DFT results

Q: What does HISS+SOC give for a (101)-oriented surface of HgGa2Po4 (No. 121) (5.5-Å-thick slab)?
A: The theoretical band gap is 1.35 eV.

Q: What does DFT-PBEsol give for Ti3Ir2CuGaAl2 (No. 38)?
A: The density of states within about 0.4 eV of the Fermi level is 0.514 states/eV per atom.

Q: What does HSEsol give for Sn on the Sc site in a sheet of ScPS4 (scandium thiophosphate) (substituted fraction x = 1/6) (remark: doubtful)?
A: The electron affinity is 5.43 eV.

Task: estimate the GLLB-SC result for Ga2Al3P5 (No. 5).
Answer: theoretical band gap 2.73 eV

Q: What does DFT-PBEsol give for a neutral vacant Co site in Ta4CoP (No. 124) (periodic cell with 24 atoms)?
A: The density of states within about 0.4 eV of the Fermi level is 0.817 states/eV per atom.

Task: estimate the DFT (r2SCAN) result for B on the C site in V4AlC2 (No. 63) (substituted fraction x = 1/12).
Answer: density of states within about 0.4 eV of the Fermi level 0.586 states/eV per atom

Task: estimate the HISS+SOC result for CaMgAl4 (No. 216).
Answer: density of states within about 0.4 eV of the Fermi level 0.381 states/eV per atom

Task: estimate the DFT (r2SCAN) result for Sb on the P site (site 3 of 5) in Nb8As3P5 (No. 25) (20% Sb doping).
Answer: lattice constant a 3.408 Å, lattice constant b 3.435 Å, lattice constant c 23.56 Å, mean distance from the doped site to its 6 nearest neighbours 2.756 Å and change in volume per atom 3.997 %

Task: estimate the PBEsol+SOC result for MnPt2O6 (No. 162).
Answer: net moment 0.33 μB per atom

Q: What does TASK give for NaLi3Ca4Tl4Sn4 (P-43m)?
A: The theoretical band gap is 0.31 eV.

Task: estimate the DFT (r2SCAN) result for a neutral vacant Ag site (site 3 of 4) in AuAg4Ga (No. 38) (periodic cell with 36 atoms).
Answer: mean outward shift of the defect site's first shell of neighbours -0.060 Å and largest shift of a host atom 0.216 Å

Task: estimate the DFT-PBEsol result for the (110) surface of AgAuPdSn (F-43m) (13.8 Å film).
Answer: theoretical band gap 0.00 eV

Task: estimate the vdW-DF2 result for LaCu3Ge2 (No. 194).
Answer: density of states within about 0.4 eV of the Fermi level 0.410 states/eV per atom

Q: What does DFT (LDA) give for In on the Hg site in Rb2NaHgF6 (No. 225) (substituted fraction x = 1/4) (remark: doubtful: the average over energy may be far from the value at the Fermi level itself, and can even change the other way)?
A: The density of states within about 0.4 eV of the Fermi level is 0.386 states/eV per atom.

Q: What does DFT-PBEsol give for a neutral Cu-on-Pd antisite defect (next to 6 Cu and 6 Pd) in Pd5Cu4 (No. 139) (copper-rich, 27 atoms/cell)?
A: The defect formation energy is -0.24 eV.

Q: What does rVV10 give for Sn2Te2Se (No. 166)?
A: The energy of formation is -0.26 eV per atom.

Q: What does rVV10 give for a 2D sheet of ZrSn3S7Se (No. 6) (2 ML) (remark: doubtful: the gap is so narrow that the bands may be inverted)?
A: The mean electron mass is 0.40 electron masses.

Q: What does DFT (LDA) give for the (100) surface of Ba4AsBr5 (Immm) (7.3 Å film)?
A: The work function is 2.90 eV.

Q: What does PET-OMat-S (machine-learned potential) give for a (100)-oriented surface of ScPtCu (No. 107) (5.0-Å-thick slab)?
A: The surface energy is 1.70 J/m².

Q: What does r²SCAN+D3(BJ) give for V substituting for Ta in TaZn2Al5 (C2/m) (1 in 4)?
A: The density of states within about 0.4 eV of the Fermi level is 0.365 states/eV per atom.

Task: estimate the PET-MAD-S 1.6 (machine-learned potential) result for BaIn2Po4 (No. 97).
Answer: shear modulus (Hill average) 10.69 GPa, Young's modulus (Hill average) 27.45 GPa, elastic constant C11 30.16 GPa, elastic constant C12 14.40 GPa, elastic constant C13 15.40 GPa and elastic constant C33 41.99 GPa

Task: estimate the hybrid DFT (HSE06) result for a neutral vacant Rh site in LaRhAl4Si2 (No. 123) (periodic cell with 32 atoms).
Answer: density of states within about 0.4 eV of the Fermi level 0.296 states/eV per atom

Q: What does rMS-RPBEl give for a neutral Sc-on-Ru antisite defect in Sc4RuRh2Sn (No. 166) (periodic cell with 32 atoms)?
A: The density of states within about 0.4 eV of the Fermi level is 0.594 states/eV per atom.

Q: What does PET-OMAD-S (machine-learned potential) give for Sr4CaS5 (No. 139)?
A: The elastic constant C44 is 25.19 GPa, the Poisson's ratio (Hill average) is 0.239, the longitudinal speed of sound in a polycrystal is 5.240 km/s, the transverse speed of sound in a polycrystal is 3.068 km/s and the elastic Debye temperature is 342.8 K.